First-principles data

We ran HSE on a Ge vacancy near the interface of pseudomorphic Si on Si0.75Ge0.25(001) (7.5 Å into Si0.75Ge0.25 from interface no. 1, site having 2 Ge and 2 Si atoms as bonding partners) (remark: one site in one model; this method missed its lab check) and found that its isotropic Ge-73 hyperfine coupling of the atom with the most spin (charge state +1) is -147.2 MHz.

When a Ge dangling bond (backed by two Ge and one Si) with added OH near the interface of SiO2 on relaxed Si0.25Ge0.75(001) (0.5 Å into the Si0.25Ge0.75 from interface 2) is calculated with HSE (remark: one site in one model; the passivant doesn't stay bonded at the defect; the defect moves or rebonds away from this site; its rebonding leaves an atom further out short of a bond; its depth differs with its charge; this method missed its lab check), the isotropic Ge-73 hyperfine coupling of the atom with the most spin (charge state -1) is -252.6 MHz.

We ran HSE on an ordinary Si-Si bond with 2 additional hydrogen atoms close to the interface between SiO2 and Si0.75Ge0.25(001) coherently strained to Si (in the Si0.75Ge0.25, 1.5 Å away from interface 1) (remark: one site in one model; this method missed its lab check) and found that its isotropic Ge-73 hyperfine coupling of the atom with the most spin (charge state +1) is -120.1 MHz.

When a Si vacancy near the SiO2/Si0.5Ge0.5(001) interface (Si0.5Ge0.5 strained to Si) (distance to interface 1 = 0.6 Å, in a-SiO2, nearest neighbors 1 × Ge, 2 × O, 1 × Si) is calculated with HSE (remark: one site in one model; its rebonding leaves an atom further out short of a bond; this method missed its lab check), the isotropic Ge-73 hyperfine coupling of the atom with the most spin (charge state -1) is -149.5 MHz.

We ran HSE on a Ge vacancy near the interface of Al2O3 on Ge(001) (7.6 Å into the Ge from interface 1, the upper (001) face of Ge against Al2O3, at a site bonded to 4 Ge) (remark: one site in one model; this method missed its lab check) and found that its isotropic Ge-73 hyperfine coupling of the atom with the most spin (charge state -3) is -154.4 MHz.

We ran HSE on a Si vacancy near the interface of HfO2/SiO2 on Si0.75Ge0.25(001) strained to Si (7.3 Å into the Si0.75Ge0.25 from interface 4, the lower (001) face of Si0.75Ge0.25 against SiO2, at a site bonded to 1 Ge + 3 Si) (remark: one site in one model; this method missed its lab check) and found that its isotropic Ge-73 hyperfine coupling of the atom with the most spin (charge state 0) is -77.0 MHz.

We ran HSE on interstitial H near the interface of SiO2 on Ge(001) (1.0 Å into the amorphous SiO2 from interface 2, bonded to 1 O at charge +1, bonded to 1 O at charge -1) (remark: one site in one model; the H stays a proton, with its electrons on the stack's own atoms; this method missed its lab check) and found that its isotropic Ge-73 hyperfine coupling of the atom with the most spin (charge state 0) is -214.6 MHz.